Calculated properties

monoclinic CuAg₂NiO₄ in P2/m, No. 10, +0.5% (001) biaxial strain by DFT-r2SCAN → longest distance from Ag to its first shell of neighbours 2.085 Å, strain normal to the (001) plane -0.245 %
AgCd2GaS4 in Pmn21, -3.6% uniaxial strain along [001] by DFT-r2SCAN → longest distance from Ag to its first shell of neighbours 2.565 Å, mean transverse strain 1.210 %
orthorhombic InAuAgBa₂ in Imm2, No. 44, uniaxial strain ∥ [010]: -1.2% by DFT-r2SCAN → longest distance from Ag to its first shell of neighbours 3.007 Å, mean transverse strain 0.406 %
monoclinic Sn₈PdAgNi₄ in C2/m, No. 12, -3% (001) biaxial strain by DFT-r2SCAN → longest distance from Ag to its first shell of neighbours 2.867 Å, strain normal to the (001) plane 3.038 %
monoclinic Co₈AgNiPt₂ in P2/m, No. 10, uniaxial strain ∥ [010]: +1% by DFT-PBEsol → longest distance from Ag to its first shell of neighbours 2.715 Å, mean transverse strain -0.408 %
orthorhombic Ag₃Pt₅ in Amm2, No. 38, +0.5% (001) biaxial strain by DFT-r2SCAN → longest distance from Ag to its first shell of neighbours 2.933 Å, strain normal to the (001) plane -0.516 %
orthorhombic Ag₂O₃ in Fdd2, No. 43 by DFT-r2SCAN → longest distance from Ag to its first shell of neighbours 2.047 Å
PbAg2GeO4 in I222, at 16 GPa by DFT-r2SCAN → longest distance from Ag to its first shell of neighbours 2.227 Å, change in volume -12.15 %
monoclinic AgCsS₃ in C2/c, No. 15, +2% (001) biaxial strain by DFT-HSE06 → longest distance from Ag to its first shell of neighbours 2.369 Å, strain normal to the (001) plane -1.478 %
monoclinic Ag₄C₄N₄Te₃S in Pm, No. 6, +3% (001) biaxial strain by DFT-PBEsol → longest distance from Ag to its first shell of neighbours 2.181 Å, strain normal to the (001) plane 0.545 %
Nb5Ag in Cmmm, -1.6% uniaxial strain along [001] by DFT-r2SCAN → longest distance from Ag to its first shell of neighbours 3.317 Å, mean transverse strain 0.582 %
Ni2AgS4 in P2/m, -0.8% biaxial strain in the (001) plane by DFT-r2SCAN → longest distance from Ag to its first shell of neighbours 2.553 Å, strain normal to the (001) plane 0.958 %
AgCu4NiSn2 in Pm, +2% biaxial strain in the (010) plane by DFT-r2SCAN → longest distance from Ag to its first shell of neighbours 2.981 Å, strain normal to the (010) plane -1.842 %
monoclinic HfAg₃F₇ in Cm, No. 8, uniaxial strain ∥ [100]: -2.4% by DFT-r2SCAN → longest distance from Ag to its first shell of neighbours 2.935 Å, mean transverse strain 1.032 %
Pd5Ag2Cu2Sn3 in Imm2, -2.4% uniaxial strain along [001] by DFT-r2SCAN → longest distance from Ag to its first shell of neighbours 3.076 Å, mean transverse strain 1.013 %
orthorhombic Ag₅Pd₄ in Immm, No. 71 by DFT-r2SCAN → longest distance from Ag to its first shell of neighbours 2.889 Å
orthorhombic Ag₂SiO₃ in P2₁2₁2₁, No. 19, uniaxial strain ∥ [010]: +0.8% by DFT-r2SCAN → longest distance from Ag to its first shell of neighbours 2.910 Å, mean transverse strain -0.341 %
orthorhombic PtCu₄Ag₂ in Imm2, No. 44, uniaxial strain ∥ [100]: +3.6% by DFT-r2SCAN → longest distance from Ag to its first shell of neighbours 3.084 Å, mean transverse strain -1.540 %
Ag4Ge2S4TeSe in Cm, +1% biaxial strain in the (001) plane by DFT-r2SCAN → longest distance from Ag to its first shell of neighbours 2.818 Å, strain normal to the (001) plane -0.956 %
monoclinic SnAg₄ in C2/m, No. 12, +2.4% (100) biaxial strain by DFT-r2SCAN → longest distance from Ag to its first shell of neighbours 3.059 Å, strain normal to the (100) plane -3.385 %
orthorhombic CuAg₂Li₃ in Amm2, No. 38, -1% (001) biaxial strain by DFT-r2SCAN → longest distance from Ag to its first shell of neighbours 2.886 Å, strain normal to the (001) plane 1.094 %
AgSb2F12 in P-1, -1.6% biaxial strain in the (001) plane by r2SCAN+D3(BJ) → longest distance from Ag to its first shell of neighbours 2.129 Å, strain normal to the (001) plane 1.322 %
orthorhombic Ag₂GeS₃ in Cmc2₁, No. 36, uniaxial strain ∥ [010]: -3.6% by DFT-HSE06 → longest distance from Ag to its first shell of neighbours 2.597 Å, mean transverse strain 1.337 %
orthorhombic AgAuLa₂Mg₄ in Amm2, No. 38, +3.6% (010) biaxial strain by DFT-r2SCAN → longest distance from Ag to its first shell of neighbours 3.247 Å, strain normal to the (010) plane -4.597 %